Calculations on a sheet of GeSSe with GGA-PBE (remark: doubtful) yield an E_vac − EF of 5.79 eV.
With DFT-LDA, we obtain for the (0 1 0) surface of monoclinic Ag3Zn [C2/m] (8.5 Å film) an E_vac − EF of 4.64 eV.
Calculations on the (1 0 0) surface of orthorhombic V3B4 [Immm] (7.4 Å film) with DFT-LDA yield an E_vac − EF of 4.99 eV.
Calculations on the (11-20) surface of rhombohedral TiHfCN [R3m] (4.7 Å film) with r2SCAN meta-GGA yield an E_vac − EF of 3.46 eV.
Calculations on a sheet of carbon (C) with GGA-PBEsol (remark: doubtful) yield an E_vac − EF of 4.31 eV.
When the (110) surface of AlSb (F-43m) is measured, the work function is 4.86 eV (single crystal, (110) face, p-type, cleaved facet). Calculations on the (1 1 0) surface of cubic aluminium antimonide (AlSb) [F-43m] (6.5 Å film) with r2SCAN meta-GGA yield an E_vac − EF of 5.09 eV.
With GGA-PBEsol, we obtain for the (0 1 0) surface of monoclinic Ag2CuSn [P2_1/m] (6.8 Å film) an E_vac − EF of 4.56 eV.
With r2SCAN meta-GGA, we obtain for the (10-11) surface of rhombohedral tetraindium tritelluride (In4Te3) [R-3m] (7.4 Å film) an E_vac − EF of 4.20 eV.
Calculations on the (11-20) surface of WP [P-6m2] (8.0 Å film) with GGA-PBEsol yield an E_vac − EF of 4.74 eV.
Calculations on the (010) surface of Zr3CN2 [Immm] (4.6 Å film) with r2SCAN meta-GGA yield an E_vac − EF of 2.23 eV.
Calculations on the (1 1 1) surface of γ′-TaCo3 (8.4 Å film) with GGA-PBE yield an E_vac − EF of 4.88 eV.
With optB86b-vdW, we obtain for the (0 0 1) surface of B19 WIr (4.9 Å film) an E_vac − EF of 5.34 eV.